Computed values

Compound & System & Theory & Elastic dipole P at charge +2, Fermi level at the valence band maximum, with P$_{ij}$ = P δ$_{ij}$ (positive for expansion of the host) [eV] \\
\hline
silicon & native Si interstitial, lowest formation energy configuration for each q & DD-r2SCAN & 7.4 \\